Computed values

When an O atom (bonded to 2 Hf at 2.01 to 2.16 Å and 1 Mo at 2.14 Å; 2.1 Å into the monoclinic HfO2(010) from the electrode's outer plane) in a stack of Mo(110)/m-HfO2(010)/Mo(110) stack with 5.6 extra O atoms per nm² is calculated with r2SCAN ΔSCF (remark: atoms' shifts narrowly missed their lab check; one small model of the interface; the oxide's binding energies are probably too high), the O 1s binding energy relative to the Fermi level, calibrated to one measured line is 530.03 eV. We ran DFT-r2SCAN on an O atom (bonded to 4 In at 2.11 to 2.23 Å) in In2O3 in the amorphous phase (quenched, defect-free, sample ID 2) (remark: such values missed their lab check; a learned potential made the glass) and found that its NQCC C_Q for ¹⁷O is -2.33 MHz and its η (EFG) is 0.37. When F on N's site in wurtzite GaN (P63mc) (charge 0, atom: F with 3 Ga at 1.92 to 2.26 Å, part of the defect) is calculated with DFT-r2SCAN, the QTAIM atomic charge of F in the ground state is -0.85 e. We ran scalar-relativistic Hartree-Fock on the titanium–yttrium neutral-atom pair in isolation (unrestricted formalism, lowest electronic state obtained) (remark: unlike r2SCAN's) and found that its net number of unpaired spins at a separation of 0.25 Å is 3, its net number of unpaired spins at a separation of 0.3 Å is 5, its net number of unpaired spins at a separation of 0.5 Å is 3, its net number of unpaired spins at a separation of 1.2 Å is 5, its net number of unpaired spins at a separation of 1.3 Å is 5 and its net number of unpaired spins at a separation of 1.4 Å is 5. We ran PBEsol ΔSCF on r2SCAN+rVV10 geometries on an Al atom (in C2H6AlO3; bonded to 2 C and O, and to 2 O of the surface) of the adsorbed product of the step O-AlMe2* + O3 → O-AlMe(CH2-OOOH)* (earlier: AlMe3 monomer binds at O-H and loses Me as CH4) on hydroxylated α-Al2O3 (0001) facet with bridge-bonded OH at a surface concentration of 15.3/nm² (adsorbed at an areal density of 0.73/nm²) (remark: its lab check passed, but had no case like this; its calibration, in a metal, may not carry over; the product may have lower forms) and found that its BE(Al 2p3/2) relative to E_vac of the surface prior to adsorption (single-line experimental calibration) is 77.14 eV. When bis(2,4-dimethylpentadienyl)ruthenium adsorbed on a full inhibitor layer of butanethiol (bound by BuSH → C4H9S* + ½ H2; 5.7 per nm²) on bare Ru(0001) slab (surface cell area 1.57 nm², p = 10 Pa) is calculated with transition-state theory on optB88-vdW//r2SCAN+rVV10 (remark: not checked against measurements; with estimated vibrations), the log10 of the equilibrium site occupancy (fraction of sites) by the intact molecule at 250 °C, neglecting reactions is -8.9. When SiH3Br* → SiH2Br* + H* on the Si-terminated C54-TiSi2(111) surface is calculated with optB88-vdW//rev-vdW-DF2 (remark: not checked against measurements; a pose with a barely broken bond is lower), the ΔE of reaction with adsorbates at infinite separation is -0.50 eV. We ran r2SCAN on r2SCAN+rVV10 geometries on a surface O atom (bonded to 2 Hf, and to B of the adsorbate; level with the adsorbate-free surface's top heavy atom) beside intact adsorbed BCl3 on clean (-111) face of HfO2 in the monoclinic phase (adsorbed at an areal density of 0.76/nm²) and found that its Q_Bader of O (ground state) is -1.49 e and its Bader charge of O with the core hole (hole charge included) is -0.89 e. When gaseous Ir(Me-amd)(chd) (Me-amd: N,N'-dimethylacetamidinato, chd: 1,3-cyclohexadiene) is calculated with PBE0-D3(BJ), the Ir-N bond distance, center to ligand is 2.067 Å, the d_min(Ir-C), central atom to ligand is 2.077 Å, the max. Ir-C bond length (central atom to ligand) is 2.117 Å, the IAO charge on the central Ir is 0.60 e and the central-atom Ir charge from Bader charge analysis is 0.66 e. When the (201) surface of hafnium monosilicide (Pnma) (outer planes as cut: Si/Si/HfSi/Hf at depths of 0.0/0.3/0.9/1.5 Å, axes: 6.9 × 3.8 × 5.2 Å) is calculated with RPBE//rev-vdW-DF2 (remark: not checked against measurements), the work function φ is 4.45 eV. When the aqueous complexation reaction [SnF(H2O)5]³⁺ + F⁻ = [SnF2(H2O)4]²⁺ + H2O is calculated with ωB97M-V/SMD//B3LYP-D4 with no outer waters (remark: this method missed its lab check; the method's mean absolute error on like measurements is 8.1 log units), the log10 of the association constant at 25 °C is 29.1 and the ΔrG⦵(25 °C) is -166.0 kJ/mol. We ran transition-state theory with Eckart tunneling on PBE0-D3(BJ)//ωB97X-D3(BJ) on the gas-phase addition MoOCl3 + H2O → Mo(OH)2Cl3 (remark: not checked against measurements; may be far slower at low pressure) and found that its log₁₀[k∞(100 °C)/(cm³ molec⁻¹ s⁻¹)] is -23.5, its log₁₀[k∞(200 °C)/(cm³ molec⁻¹ s⁻¹)] is -21.7, its log₁₀[k∞(300 °C)/(cm³ molec⁻¹ s⁻¹)] is -20.3 and its log₁₀[k∞(400 °C)/(cm³ molec⁻¹ s⁻¹)] is -19.3. We ran rev-vdW-DF2 on an adlayer of Me-amd on Si-terminated MnP-type RhSi(011) (axes b < a < c) (1.58 nm² cell, Me-amd: N,N'-dimethylacetamidinate) (remark: not checked against measurements) and found that its average formation energy per adsorbate at a coverage of 0.6 nm⁻², relative to gas-phase CH4, NH3 and H2 is 2.61 eV, its average formation energy per adsorbate at a coverage of 1.3 nm⁻², relative to gas-phase CH4, NH3 and H2 is 2.69 eV, its average formation energy per adsorbate at a coverage of 1.9 nm⁻², relative to gas-phase CH4, NH3 and H2 is 2.74 eV, its average formation energy per adsorbate at a coverage of 2.5 nm⁻², relative to gas-phase CH4, NH3 and H2 is 2.82 eV, its average formation energy per adsorbate at a coverage of 3.2 nm⁻², relative to gas-phase CH4, NH3 and H2 is 2.96 eV and its average formation energy per adsorbate at a coverage of 3.8 nm⁻², relative to gas-phase CH4, NH3 and H2 is 3.23 eV. We ran DFT-HSE06 on wurtzite GaN with 8.33% Yb on the cation sublattice (stress-free, Ga44Yb4N48 SQS supercell, one configuration) (remark: not checked against measurements) and found that its ε11^S (static, ⊥ c) is 9.58 and its clamped static relative permittivity along the c axis is 10.97. We ran HSE06-D3(BJ)//r2SCAN+rVV10 on the reaction [C4H9O3P]H* + MoCl5 → [C4H9O3P]MoCl4* + HCl at a full inhibitor layer of butylphosphonic acid (bound by BuPO3H2 + H* → PC4H10O3* + H2; 5.1 per nm²) on Si(100)-(2×1), with one H on each dimer atom (1.18 nm² cell) (remark: not checked against measurements; a chelated product may be lower; the separated products may be too high) and found that its E(separated products) − E(separated reactants) is 1.20 eV. When the reaction MoOF4 → MoOF3* + F* on amorphous Si3N4 film surface with NH2 and NH site densities of 4.3 and 4.3 nm⁻², respectively (1.16 nm² of surface per supercell) is calculated with r2SCAN+rVV10 (remark: this method missed its lab check on barriers; an electron probably moves on adsorption; its edge-sharing tetrahedra may be unusually reactive; one patch of a glass that a learned potential made; the slab has a lower form), the activation barrier from the adsorbed state is 1.08 eV.